DFT results

At the HSE06-D3(BJ)//r²SCAN+rVV10 level, the reaction [CO2]H* + RuO4 → [CO2]ORuO2(OH)* at a full inhibitor layer of HCOOH (bound by HCOOH + OH* → CHO2* + H2O; 4.1 per nm²), less one molecule per cell, on amorphous SiO2 with 4.1 OH per nm² (1.45 nm² cell) (remark: not checked against measurements; one patch of a glass that a learned potential made; the reference layer relaxed to a lower form; the slab has a lower form) shows an ETS relative to the separated reactants of 0.16 eV, a ΔE‡ (from the adsorbed state) of 0.87 eV and a ΔE_rxn (separated reactants → adsorbed products) of -2.64 eV.
According to HSE06, H at an interstitial site near the interface between HfO2/SiO2 and strained Si0.5Ge0.5(001) (in-plane lattice parameter of Si) (6.7 Å into the Si0.5Ge0.5 from interface 1, the upper (001) face of Si0.5Ge0.5 against SiO2, bonded to 1 Ge + 1 Si at charge +1, bonded to 1 Si at charge -1) (remark: one site in one model; one charge is only metastable; this method missed its lab check; includes rebonding) has a 1D configuration coordinate offset ΔQ, charge states 0/-1 of 6.4 amu^½ Å.
At the transition-state theory on rev-vdW-DF2//r²SCAN+rVV10 level, the etch step CH3F(g) → CH3 (on 1 O) + F (on 1 W) (CH3F breaking its C-F bond) on bare monoclinic WO3(001) (1.08 nm² cell) (remark: not checked against measurements) shows a log10 of the reaction rate per free site (s⁻¹) from the gas at 1 Torr and 25 °C of -17.5, a log10 of the reaction rate per free site (s⁻¹) from the gas at 1 Torr and 250 °C of -9.6, a log10 of the reaction rate per free site (s⁻¹) from the gas at 1 Torr and 600 °C of -5.1, a log10 of the unimolecular rate constant in s⁻¹ at 25 °C, adsorbed state to transition state of -16.0, a log10 of the unimolecular rate constant in s⁻¹ at 250 °C, adsorbed state to transition state of -4.2 and a log10 of the unimolecular rate constant in s⁻¹ at 600 °C, adsorbed state to transition state of 2.2.
At the harmonic transition-state theory on r²SCAN+rVV10//rev-vdW-DF2 level, the reaction Co(CO)3(NO)* → Co(CO)3* + NO* on Si-terminated CoSi2(111) precovered with 3.6 CO per nm² (in-plane cell area 1.12 nm²) (remark: the same calculation in rev-vdW-DF2 missed its lab check on clean surfaces' barriers; the path may rise further; only an estimate, as no saddle converged; may be too fast, as any rise to the separated fragments isn't counted) shows a lg(k_fwd/s⁻¹) at 200 °C of 1.1, a lg(k_fwd/s⁻¹) at 300 °C of 2.8, a lg(k_fwd/s⁻¹) at 400 °C of 3.9 and a log₁₀ of the reaction probability per gas-surface collision at 300 °C, without blocking by the layer of -9.9.
According to HSE06, a Si dangling bond (backed by three N) near the interface of SiO2 on Si3N4 (6.8 Å into the amorphous Si3N4 from interface 1) (remark: one site in one model; the glass itself may hold the carrier; a lower state of another sort isn't counted; this method missed its lab check) has a +1/-1 CTL referenced to the VBM of amorphous Si3N4 of 3.46 eV, an E_CBM(a-Si3N4) − ε(+1/-1) of 0.98 eV, a +1/-1 CTL referenced to the VBM of amorphous SiO2 of 5.87 eV and an E_CBM(a-SiO2) − ε(+1/-1) of 1.60 eV.
According to r²SCAN, a Ga atom (bonded to 4 O; 3.90 Å from the defect) at interstitial H (charge +1; as a hydroxyl; nearest metals Ga at 2.5 Å, In at 2.7 Å, In at 3.0 Å, In at 3.3 Å and Zn at 3.5 Å) in amorphous In-Ga-Zn oxide (In:Ga:Zn = 2:1:1) (remark: such values missed their lab check; a learned potential made the glass; the sign means little, as η is near 1) has a ⁷¹Ga QCC (C_Q) of -13.1 MHz and an asymmetry parameter η of the electric field gradient tensor of 0.99.
According to RPBE, S impurity at the Σ9 (221)[1-10] symmetric tilt grain boundary in body-centered cubic Mo (solute concentration at the boundary of 1 atom/0.89 nm²) (remark: only its sign in r2SCAN was checked against measurements) has a solute-induced change in the work of separation per solute atom in the Rice-Wang model, lowest-energy site on either fracture surface (negative = embrittling) of -1.84 eV.
According to PBE0-D3(BJ), the gas-phase reaction SiHMe(OEt)2 + HF → SiMeF(OEt)2 + H2 has an absolute value of the TS imaginary frequency of 909 cm-1, a dTS(F-H), breaking bond of 1.217 Å, a dTS(Si-H), breaking bond of 1.722 Å, an interatomic distance of the forming hydrogen-hydrogen bond in the transition structure of 0.947 Å and a TS Si-F bond distance (bond being made) of 2.031 Å.
At the r²SCAN level, one absorbed water molecule (undissociated or split into a hydroxyl pair) in an amorphous oxide with cation ratio In:Ga:Zn = 1:1:4 (at a site beside a void where it rests at charge 0 as two hydroxyls, with O bonded to Zn at 2.06 Å, Zn at 2.07 Å, Zn at 2.14 Å, and O bonded to Ga at 2.02 Å, Zn at 2.03 Å, Zn at 2.24 Å) (remark: a learned potential made the glass; not checked against measurements, and a related check on crystals missed; one site in one model) shows an energy difference ΔE (two hydroxyls minus intact molecule) of -0.52 eV.
According to r²SCAN-D4/SMD//B3LYP-D4, the aqueous cleavage of the Si-Si bond of SiH-Si under the dimer of a nine-atom cage cut from Si(100) and capped with H (a cluster model of silicon) by HF (extra explicit H2O: 3, etchant: 1 mol/L, pathway: direct, no adduct) (remark: this method missed its lab check; rough, as its top isn't a saddle) has a Gibbs free energy of activation ΔG‡ at 25 °C for the greatest climb from the reactants or any previously reached minimum of 115.2 kJ mol⁻¹ and a log10 of the pseudo-first-order Eyring rate constant per bond in s⁻¹ at 25 °C and 1 mol/L etchant of -7.4.
According to PW6B95-D3(BJ)//ωB97X-D3(BJ), the reactant complex of the gas-phase protolysis ZrCl4 + CH3OH → Zr(CH3O)Cl3 + HCl (singlet) (remark: not checked against measurements) has an enthalpy change from the free reactants at 298 K of -72.7 kJ mol⁻¹.
According to r²SCAN+SOC + Boltzmann transport with a constant relaxation time, Zr2Au2In (P4/mbm, #127) (r2SCAN lattice parameters and atomic positions) (remark: the same calculation in r2SCAN missed its lab check on Hall coefficients for a constant mean free path; a component's sign depends on the scattering that is assumed; so anisotropic that a polycrystal's value can lie far from the mean) has a normal Hall coefficient at 295 K (low field along a, negative for n-type conduction) of -2.11 ×10⁻¹⁰ m³/C, a normal Hall coefficient at 295 K in a weak magnetic field parallel to c (negative for n-type conduction) of -12.8 ×10⁻¹⁰ m³/C and a directionally averaged low-field Hall coefficient R0 at T = 295 K of -5.66 ×10⁻¹⁰ m³/C.
At the LC-ωPBE-D3(BJ)/SMD//B3LYP-D4 with no outer waters level, the aqueous conversion of [RuF3(H2O)3]⁺ (octahedral, triplet) to [RuF3(H2O)4]⁺ (capped octahedral, singlet) (balanced with H2O(l)) (remark: not checked against measurements) shows a change in standard Gibbs free energy at 25 °C of 114.9 kJ mol⁻¹.
According to CCSD(T)//ωB97X-D3(BJ), the removal of one bromine atom from an isolated AsBr2 molecule to leave AsBr (remark: not checked against measurements) has a BDE at 0 K of 2.49 eV.
At the PBEsol on r²SCAN+rVV10 geometries level, tetragonal (P4mm) PbTiO3(001) sandwiched between short-circuited Pt(001) electrodes (21 cation planes thick, ending in PbO, fcc Pt strained to fit the film, abrupt single-domain model) (remark: the same calculation in HSE06 missed its lab check) shows an electron injection barrier at the electrode from which the polarization points away of 1.05 eV, an electron Schottky barrier height with polarization pointing toward the interface of 0.74 eV, a hole barrier height for polarization directed away from the interface of 0.64 eV and a hole Schottky barrier height with polarization pointing toward the interface of 0.95 eV.
According to r²SCAN, an O atom (bonded to 2 Ga and 1 Zn; 3.70 Å from the defect) at interstitial H (charge -1; as H on metal; nearest metals Ga at 1.8 Å, Zn at 1.8 Å, Zn at 2.0 Å, Ga at 2.7 Å and In at 3.5 Å) in InGaZnO4 quenched into the amorphous state at 270 K ps⁻¹ (remark: not checked against measurements; a learned potential made the glass; usually not the lowest form at this charge; without the cell's charged background, about 0.2 eV higher per unit of positive charge; with the core hole its sign may differ) has an initial-state chemical shift of the O 1s binding energy from its mean in the defect-free film of -0.04 eV and an O 1s BE shift (initial state only, same atom, defective minus pristine) of -0.31 eV.